First-principles data

crystal & symmetry & system & method & remark & result \\
\hline
Sr2CaTe3 & P-3m1 & - & DFT-LDA & - & compression modulus 41 GPa \\
Y2Ru3Cu & R-3m & - & DFT (PBEsol) & - & wavenumber of the lowest-lying optical phonon at the Brillouin zone centre (negative if imaginary) 88.70 cm-1; ab-plane electron-phonon resistivity at 300 K 50.80 micro-ohm cm; c-axis electron-phonon resistivity at 300 K 84.09 micro-ohm cm; total EPC strength λ 0.809; mean free path of electrons at 300 K 2.589 nm \\
ScHgGaAl & Pmmm & - & hybrid DFT (HSE06) & - & aggregate shear-wave velocity VS 2.562 km/s; θD^el 320.1 K \\
LaAgO3 & R-3c & on the lattice of LaCuO3 & DFT (r2SCAN) & without LO-TO splitting & ω_max(Γ) 800 cm-1 \\